Crystal	Symmetry	Case	Theory	Remark	Result
monoclinic B1 Ba1 Bi1 S4	C2/m	interstitial H, at the chemical potential limit most favorable to the defect	r2SCAN with HSE06 band edges	-	formation energy E_f of the defect with charge +1 for a Fermi level at the top of the valence band -0.59 eV; formation energy E_f of the defect with charge -1 for a Fermi level at the top of the valence band 2.90 eV
ZrSn2	Fddd	dilute Pd solute	r²SCAN	it replaces Sn	dissolution energy at saturation 1.77 eV; solute-induced volume change -3.9 Å³ per solute atom
rhombohedral Bi1 Br6 Yb1	R3	-	HSE06	-	calculated band gap energy Eg of the free-standing monolayer 2.28 eV
gillespite-type CaCrSi4O10	-	neutral Ca vacancy, Ca-rich conditions	r2SCAN+U	-	ΔM_tot 0.0 Bohr magnetons
alpha-Al2O3	R-3c	Ca atom occupying an Al lattice site paired with a Ca atom occupying an Al lattice site	r²SCAN	the host may rearrange around Ca_Al–Ca_Al(+1)	association energy (positive = bound) for Ca_Al^0 + Ca_Al^+ -> (Ca_Al–Ca_Al)^+ 0.44 eV
tetragonal Ag1 Al1 Se4 Si1	I-4	Si on the Al site	DD-RSH-CAM	-	charge-state transition level (+/−) referenced to the VBM 2.47 eV; charge-state transition level (+/−) under the CBM 0.99 eV
monoclinic F5 Li1 Ti1	C2/c	Pm atom occupying a Li lattice site, at the chemical potential limit most favorable to the defect	r2SCAN with HSE06 band edges	further charges may be stable	formation energy E_f of the defect with charge +2 for a Fermi level at the top of the valence band -8.99 eV; formation energy E_f of the defect with charge +1 for a Fermi level at the top of the valence band -3.88 eV
Ba2SnTe2S2	P21/m	(10-1) surface, ending in Ba over Te, from the bulk band edges	HSE06	-	conduction band minimum below the vacuum level 3.07 eV
monoclinic Ga1 In1 O4 Zn1	P2/m	Hf atom occupying an In lattice site paired with a Zn vacancy, ordered mixed crystal	PBE0	the host may rearrange around Hf_In–v_Zn(+1); the host may rearrange around v_Zn(0)	association energy (positive = bound) for Hf_In^+ + V_Zn^0 -> (Hf_In–V_Zn)^+ 0.32 eV
Bi2In4S9	P-3c1	Bi vacancy, in the growth that favours it most	r2SCAN with HSE06 band edges	further charges may be stable	formation energy with the Fermi level at midgap 1.13 eV
monoclinic Ge1 Sc2 Te4	C2/m	Ge vacancy, at the chemical potential limit most favorable to the defect	r2SCAN+rVV10 with HSE06 band edges	-	formation energy with the Fermi level at midgap -0.40 eV
cubic As1 Ru1 Ta1(100) surface	F-43m	half a layer of Ru termination above TaAs	r²SCAN	-	surface formation energy 2.49 J m⁻²
cubic N4 Ta3 Ti1(221) surface	Pm-3m	Ta2N2 termination above TiTaN2 and, on the other side, TiTaN2 termination above Ta2N2	r²SCAN	-	surface energy γ̄ (mean of top and bottom surfaces) 2.18 J m⁻²; mean direction-averaged surface stress (tensile positive) 1.0 N/m
B1 KH	-	interstitial H	r2SCAN with HSE06 band edges	further charges may be stable	zero-phonon energy for hole capture at a centre of charge -1 2.93 eV; reorganization energy for hole capture by the q = -1 defect 1.71 eV; luminescence band maximum for radiative capture of a hole by the defect with charge -1 1.22 eV; PL FWHM (300 K, hole capture, initial charge -1) 0.78 eV
monoclinic Cd1 S2 Zn1(010) surface	Cm	Cd1 S2 Zn1 termination above Cd1 S2 Zn1	r²SCAN	-	isotropic surface stress f (tensile positive) 0.2 N/m
monoclinic Ba1 Mg3 N4 Ti1	Cm	N vacancy, Wyckoff position 2a (0.62, 0, 0.37)	DD-RSH-CAM	further charges may be stable	charge-state transition level (3+/2+) referenced to the VBM 0.96 eV; charge-state transition level (3+/2+) under the CBM 2.83 eV; charge-state transition level (2+/+) referenced to the VBM 1.72 eV; charge-state transition level (2+/+) under the CBM 2.07 eV; charge-state transition level (+/0) referenced to the VBM 2.88 eV; donor ionization energy (+/0) 0.91 eV
monoclinic Cu2 Ga4 Sr3(20-1) surface	C2/m	half a layer of Sr termination above Cu	r²SCAN	-	shift of the outer Sr atoms toward the vacuum, relative to the slab midplane -0.20 Å
Ti3Ge	I-4	(110) surface, ending in Ti over Ti and TiGe	r²SCAN	-	magnetic moment within the atomic spheres of the uppermost Ti atoms 0.57 Bohr magnetons
NiB4O7	Cmcm	(110) surface, ending in BO over 3 O	r2SCAN+U	-	magnetic moment within the atomic spheres of the uppermost Ni atoms 1.70 Bohr magnetons
monoclinic C1 N3 Ti4	P2/c	-	r²SCAN	-	shortest Ti–N distance 2.09 Å; shortest Ti–C distance 2.10 Å
Y4ON3	Pm-3m	(110) surface, ending in half a plane of Y2N2 over Y2ON	r²SCAN	-	isotropic surface stress f (tensile positive) 1.0 N/m
perovskite BiInO3(010) surface	Pna21	O termination above O and O, from the bulk band edges	r²SCAN	-	conduction band minimum below the vacuum level 2.72 eV
monoclinic Hf2 N2 Ti1	C2/m	dilute O atom occupying a N lattice site	r²SCAN	-	dissolution energy at saturation 0.50 eV; solute-induced volume change -0.6 Å³ per solute atom
orthorhombic N3 Sr2 Ta1	Cmc21	interstitial H, at the chemical potential limit most favorable to the defect	r2SCAN with HSE06 band edges	-	formation energy with the Fermi level at midgap 0.67 eV
tetragonal As1 Ga4 Sb3(101) surface	I-42m	half a layer of As termination above Ga	r2SCAN+rVV10	-	isotropic surface stress f (tensile positive) 1.5 N/m
rhombohedral Al1 Ca2 Cu1	R3m	-	r2SCAN+rVV10	-	shortest Cu–Al distance 2.48 Å; shortest Ca–Al distance 3.12 Å; shortest Ca–Cu distance 3.12 Å
Ag2CdGeTe3Se	Cm	(010) surface, ending in AgTe over AgTe and, on the other side, ending in CdGeTeSe over AgTe	r2SCAN+rVV10	-	surface energy γ̄ (mean of top and bottom surfaces) 0.48 J m⁻²; mean direction-averaged surface stress (tensile positive) 0.8 N/m
monoclinic Ca2 O8 Zr3	C2/m	Li atom occupying a Ca lattice site	r2SCAN with HSE06 band edges	further charges may be stable	acceptor ionization energy (0/−) 1.21 eV; charge-state transition level (0/−) under the CBM 4.18 eV
PdAu4	C2/m	(110) surface, ending in Au over Au and Pd	r²SCAN	-	shift of the outer Au atoms toward the vacuum, relative to the slab midplane -0.18 Å
cubic Be1 Cd3 Se4(210) surface	P-43m	half a layer of Cd termination above Se, from the bulk band edges	r2SCAN+rVV10	-	conduction band minimum below the vacuum level 4.45 eV
tetragonal O3 W1	P-421m	Cl atom occupying an O lattice site, reduced coordinates (0.24, 0.74, 0.51), position 4e	HSE06	further charges may be stable; The perfect crystal gains by a distortion that a defect or a carrier set off in another calculation, so it is probably unstable at 0 K, and these numbers are for the undistorted form	charge-state transition level (+/0) referenced to the VBM 2.47 eV; donor ionization energy (+/0) 0.01 eV
cubic Gd3 O12 Sc5	Ia-3d	vacancy-mediated O self-diffusion, ion charge: -2, path: the easiest	r2SCAN on a learned potential's paths	-	migration energy barrier 0.29 eV